Simulation summary

Within r2SCAN+rVV10, orthorhombic ScGe2 [Cmcm] is found to have a magnetic moment of 0.00 μB/atom. Within HSEsol, tetragonal Zn2PCl [I-42d] is found to have a magnetic moment of 0.00 μB/atom. rhombohedral Ba2MgTeO6 [R-3m] was studied in DFT (r2SCAN), where its magnetic moment equals 0.00 μB/atom. ZnBe2S3 [Cmc21] was studied in hybrid DFT (HSE06), where its magnetic moment equals 0.00 μB/atom. Mg31GaAsSe31 [R3m] was studied in HSEsol, where its magnetic moment equals 0.00 μB/atom. Within r2SCAN+U, GaVO4 [I-4] is found to have a magnetic moment of 0.00 μB/atom. Within r2SCAN+rVV10, NbMoTe3I [C2/m] is found to have a magnetic moment of 0.00 μB/atom. cubic ScMg7 [P-43m] was studied in DFT (r2SCAN), where its magnetic moment equals 0.00 μB/atom. tetragonal CsY2Ru6Ge4As2 [I4/mmm] was studied in DFT (r2SCAN), where its magnetic moment equals 0.00 μB/atom. Within r2SCANh, stannite Cu2HgGeS4 is found to have a magnetic moment of 0.00 μB/atom. Within DFT (r2SCAN), tetragonal Cr3Si4 [I4/mmm] is found to have a magnetic moment of 0.00 μB/atom. Within DFT (r2SCAN), monoclinic Ca2CuAu2 [C2/c] is found to have a magnetic moment of 0.00 μB/atom. triclinic Na2MoO3 [P-1] was studied in r2SCAN+U, where its magnetic moment equals 0.00 μB/atom. Within r2SCAN+rVV10, orthorhombic RbInAsTe [Cmcm] is found to have a magnetic moment of 0.00 μB/atom. Hf3ZrO8 [I-42m] was studied in DFT (r2SCAN), where its magnetic moment equals 0.00 μB/atom. orthorhombic SrCaSn [Pnma] was studied in r2SCAN+rVV10, where its magnetic moment equals 0.00 μB/atom. Within DFT (r2SCAN), Sc2ZrN3 [P-3m1] is found to have a magnetic moment of 0.00 μB/atom. LiZn4AuSi4F30 [P-1] was studied in r2SCAN+rVV10, where its magnetic moment equals 0.00 μB/atom. Within hybrid DFT (HSE06), orthorhombic Ca6HfO8 [Fmmm] is found to have a magnetic moment of 0.00 μB/atom. tetragonal Mg24HgZn7O32 [P4/mmm] was studied in HSEsol, where its magnetic moment equals 0.00 μB/atom. Within DFT (r2SCAN), K2Pd6B3 [P-3] is found to have a magnetic moment of 0.00 μB/atom. Within DFT (r2SCAN), monoclinic CsLaTaNbO7 [Pc] is found to have a magnetic moment of 0.00 μB/atom. MgIn2S4 [I-42m] was studied in hybrid DFT (HSE06), where its magnetic moment equals 0.00 μB/atom. delta-Sb2Te was studied in r2SCAN+D4, where its magnetic moment equals 0.00 μB/atom.